Simulation summary

Formula  Space group  Functional  Shear elastic modulus [GPa]  Elastic modulus [GPa]
NiSi$_{3}$P$_{4}$  I$\bar{4}$2m, no. 121  r²SCAN+rVV10  70  176
SrIr2  Fd-3m  DFT (r2SCAN)  60  161
ordered Ba$_{0.5}$Sr$_{0.5}$AuBi  P$\bar{3}$m1, no. 164  r²SCAN+rVV10  26  66
LuMoO$_{4}$  P2/c, no. 13  DFT (r2SCAN)  74  196
Sr$_{2}$Au$_{2}$Bi  P4/mbm, no. 127  r²SCAN+rVV10  15  41
Ru$_{2}$IrO$_{6}$  P321, no. 150  DFT (r2SCAN)  87  235
Ag$_{2}$CdSiS$_{4}$  I$\bar{4}$2m, no. 121  r²SCAN+rVV10  15  43
ScPtCd  P$\bar{6}$2m, no. 189  DFT (r2SCAN)  16  46
TaNbO4  I41  DFT (r2SCAN)  92  244
Ca2Ni3Ge2  Pmma  DFT (r2SCAN)  43  110
Ga4V2O9  C2/m  r²SCAN+U  57  156
CuCd$_{2}$(PO$_{4}$)$_{2}$  P2$_{1}$/c, no. 14  r²SCAN+U  41  110
CaLaSn$_{2}$  Amm2, no. 38  DFT (r2SCAN)  29  74
LiLa$_{3}$Te$_{4}$  I4/mmm, no. 139  r²SCAN+rVV10  26  66
Na$_{2}$PbIn$_{2}$O$_{6}$  C2/m, no. 12  DFT (r2SCAN)  43  110
LiAcN  P4/nmm, no. 129  r²SCAN+rVV10  28  70